Simulation summary

V₅Pb in Cmmm by HSE -> lowest ω_opt(Γ) (< 0 if imaginary) 125.2 cm-1